Calculated properties

crystal, symmetry, case, theory, remark, result
YPtAg, Cmcm, "(010) surface, 4.8 Å film", r2SCAN, -, surface energy per unit area 1.57 J/m²
alpha-PdTi, -, "platinum-on-palladium substitution, 1 in every 16 substituted", r2SCAN, -, lattice parameter along the a axis 4.570 Å; b 2.774 Å; length of lattice vector c 4.870 Å; mean dopant–neighbour distance over the 12 closest atoms 2.785 Å; per-atom volume change ΔV/V0 -0.003 %
Al3ScN4, #215, -, PET-OMat-S (machine-learned potential), -, bulk modulus B 170 GPa
Pt5Ta, #12, "(100) surface, 12.6 Å thick film", HSE06, doubtful: it includes the strain energy of another functional's geometry, surface energy per unit area 2.11 J/m²
CsLiMgS2, I-4m2, -, PET-OMAD-S (machine-learned potential), -, wavenumber of the lowest-lying optical phonon at the Brillouin zone centre (negative if imaginary) 62.90 cm⁻¹
YSbS3, #11, "(010) surface, 8.1 Å thick film", vdW-DF3-opt1, -, electron affinity 4.16 eV
AlAg2BSe4, #82, "(100) surface, 5.8 Å thick film", HSE03, -, computed minimum direct band gap 2.364 eV
Al2Ti, #65, -, PBEsol, -, density of states within about 0.4 eV of the Fermi energy 0.484 states/eV per atom
HfMnSb2, #164, "(10-10) surface, 13.7 Å thick film", PBEsol, -, density of states within about 0.2 eV of the Fermi energy 0.647 states/eV per atom; DOS spin polarization near EF -1.65 %; highest spin magnetic moment among all atomic sites 3.521 μ_B
Y6SiS5, C2/m, -, HSE06, -, density of states within about 0.4 eV of the Fermi energy 0.326 states/eV per atom; polycrystalline shear modulus in the Voigt-Reuss-Hill approximation 56.90 GPa; Hill Young's modulus EH 141.2 GPa; Poisson's ratio (Voigt–Reuss–Hill average) 0.241
Cd5S2Se2Te, #8, "(010) surface, 6.4 Å thick film", SCAN+rVV10, -, IP 5.88 eV
In5P3As2, #5, "(100) surface, 18.8 Å thick film", EV93, -, electron affinity 3.01 eV